According to r²SCAN+U, VK$_2$O$_3$ (Cmcm, #63) has a modulus of elasticity in shear of 30 GPa and a tensile modulus of 77 GPa.

At the DFT (r2SCAN) level, Zr2TlC (P63/mmc) shows a modulus of elasticity in shear of 82 GPa and a tensile modulus of 203 GPa.

At the DFT (r2SCAN) level, Ti$_3$CSb (Cmcm, #63) shows a modulus of elasticity in shear of 74 GPa and a tensile modulus of 190 GPa.

According to DFT (r2SCAN), Al$_2$CoZr$_6$ (P-62m, #189) has a modulus of elasticity in shear of 58 GPa and a tensile modulus of 148 GPa.

At the DFT-PBEsol level, CaNbO3 (Pnma) shows a modulus of elasticity in shear of 79 GPa and a tensile modulus of 207 GPa.

At the r²SCAN+U level, double perovskite Sc$_2$MnNiO$_6$ shows a modulus of elasticity in shear of 95 GPa and a tensile modulus of 246 GPa.

At the DFT-PBEsol level, Ni$_3$Sb$_2$Te$_2$ (Cm, #8) shows a modulus of elasticity in shear of 44 GPa and a tensile modulus of 114.2 GPa.

According to DFT (r2SCAN), Mn$_2$NiS$_4$ (Fd-3m, #227) has a modulus of elasticity in shear of 40 GPa and a tensile modulus of 102 GPa.

At the DFT (r2SCAN) level, MgZrN2 (I41/amd) shows a modulus of elasticity in shear of 143 GPa and a tensile modulus of 345 GPa.

At the DFT (r2SCAN) level, calcium magnesium nitride (P-3m1, #164) shows a modulus of elasticity in shear of 82 GPa and a tensile modulus of 198 GPa.

At the DFT (r2SCAN) level, Cu$_2$Li$_3$O$_4$ (C2/m, #12) shows a modulus of elasticity in shear of 42 GPa and a tensile modulus of 105 GPa.

According to r²SCAN+rVV10, MgHg3S4 (P-43m) has a modulus of elasticity in shear of 14 GPa and a tensile modulus of 40 GPa.